Computed values

## LiGeBiTe3 in P3m1, (11-20)-oriented surface, 4.3 Å slab
hybrid DFT (HSE06) results
ionisation energy: 5.01 eV

## Ti2Cu3Al in P63/mmc, (10-10) surface, 4.3 Å film
DFT (PBEsol) results
computed bandgap energy: 0.00 eV